Computed values

compound  system  functional  remark  log10 of the equilibrium fractional coverage by the intact molecule at 250 °C, ignoring reactions
amorphous SiO2 film surface with an areal OH density of 4.1/nm²  (2,4-dimethylpentadienyl)(ethylcyclopentadienyl)ruthenium adsorbed on a full inhibitor layer of butylphosphonic acid (bound by BuPO3H2 + OH* → PC4H10O3* + H2O; 3.4 per nm²), less one molecule per cell,, 1.45 nm² surface unit cell, gas-phase pressure of 10 Pa  transition-state theory on optB88-vdW//r2SCAN+rVV10  not checked against measurements; one patch of a glass that a learned potential made; the slab has a lower form; with estimated vibrations  -3.2